Simulation summary

Task: estimate the r2SCAN+rVV10 result for the (10-10) surface of La3Pt2NiIn3 (space group P-62m) (19.7 Å film).
Answer: surface energy 1.39 J m-2

Q: What does r²SCAN give for the (11-20) face of hexagonal disodium diselenide (NaSe) (space group P63/mmc) (4.7 Å thick)?
A: The surface energy is 0.35 J m-2.

Task: estimate the vdW-DF-cx result for the (10-10) surface of Pb2CdSTe2 (space group P-3m1) (11.3 Å film) (remark: doubtful: it includes the strain energy of another functional's geometry).
Answer: surface energy 0.57 J m-2

Q: What does LDA give for the (10-10) hexagonal In2La6Sb surface (space group P-62m) (15.1 Å thick) (remark: doubtful: it includes the strain energy of another functional's geometry)?
A: The surface energy is 0.96 J m-2.

Task: estimate the LDA result for the (100) monoclinic As2Ga3P surface (space group C2) (5.9 Å thick) (remark: doubtful: it includes the strain energy of another functional's geometry).
Answer: surface energy 0.92 J m-2

Task: estimate the r²SCAN result for the (11-20) hexagonal AsC2PTi4 surface (space group P-6m2) (4.7 Å thick).
Answer: surface energy 2.28 J m-2

Q: What does r²SCAN give for the (100) tetragonal CoP2RuSc surface (space group I-4m2) (7.6 Å thick)?
A: The surface energy is 1.97 J m-2.

Q: What does HSE12 give for the (110) surface of Ti3ZnAl (space group Cmcm) (7.6 Å film) (remark: doubtful: it includes the strain energy of another functional's geometry)?
A: The surface energy is 2.13 J m-2.

Task: estimate the GGA-PBEsol result for the (11-20) hexagonal C2SeSnV4 surface (space group P-6m2) (6.2 Å thick).
Answer: surface energy 2.16 J m-2

Q: What does vdW-DF2 give for the (110) cubic AlIrMgRh surface (space group F-43m) (8.5 Å thick)?
A: The surface energy is 1.58 J m-2.

Q: What does rev-vdW-DF2 give for the (11-20) hexagonal Au2Sb surface (space group P63/mmc) (8.3 Å thick) (remark: doubtful: it includes the strain energy of another functional's geometry)?
A: The surface energy is 0.94 J m-2.

Q: What does r²SCAN give for the (110) surface of Mg4ScZn5 (space group P4/mmm) (4.6 Å film) (remark: doubtful: the cells may differ in a second way, such as a distortion that only some of them made, so their differences needn't come from the stated change)?
A: The surface energy is 0.86 J m-2.

Q: What does TM give for the (100) surface of NbFeGe (space group Pnma) (12.5 Å film) (remark: doubtful: it includes the strain energy of another functional's geometry)?
A: The surface energy is 3.04 J m-2.

Task: estimate the PET-OMAD-S (machine-learned potential) result for the (10-10) hexagonal Au6Ba2Sr surface (space group P6/mmm) (14.3 Å thick).
Answer: surface energy 0.71 J m-2

Task: estimate the LDA result for the (001) monoclinic MnO4Ti surface (space group P2/c) (4.9 Å thick) (remark: not the ground state; doubtful: it includes the strain energy of another functional's geometry).
Answer: surface energy 1.52 J m-2

Task: estimate the r2SCAN+SOC result for the (11-20) rhombohedral ordered In0.5Al0.5As0.5Sb0.5 surface (space group R3m) (8.6 Å thick) (remark: doubtful: it includes the strain energy of another functional's geometry).
Answer: surface energy 0.51 J m-2

Q: What does HSE give for the (010) orthorhombic Ni2PPd surface (space group Cmcm) (8.3 Å thick) (remark: doubtful: it includes the strain energy of another functional's geometry)?
A: The surface energy is 1.54 J m-2.

Q: What does r²SCAN give for the (0001) hexagonal CrIr3 surface (space group P63/mmc) (8.5 Å thick)?
A: The surface energy is 2.55 J m-2.

Q: What does PET-OMAD-S (machine-learned potential) give for the (010) orthorhombic Ge4Ir2LaSr surface (space group Amm2) (4.4 Å thick)?
A: The surface energy is 0.94 J m-2.

Task: estimate the r²SCAN result for the (010) orthorhombic BRh2 surface (space group Pnma) (5.7 Å thick).
Answer: surface energy 2.04 J m-2

Task: estimate the PET-OMat-S (machine-learned potential) result for the (110) triclinic AgO6V2 surface (space group P-1) (9.9 Å thick).
Answer: surface energy 0.36 J m-2

Task: estimate the PET-OMat-S+D3(BJ) (machine-learned potential) result for the (010) orthorhombic Cl3FK2V surface (space group Immm) (7.3 Å thick) (remark: not the ground state).
Answer: surface energy 0.40 J m-2

Task: estimate the WC result for the (001) L-FMg2N surface (5.0 Å thick) (remark: doubtful: it includes the strain energy of another functional's geometry).
Answer: surface energy 0.90 J m-2

Task: estimate the HSE result for the (10-10) hexagonal AlCu3Ti2 surface (space group P63/mmc) (12.8 Å thick) (remark: doubtful: it includes the strain energy of another functional's geometry).
Answer: surface energy 1.82 J m-2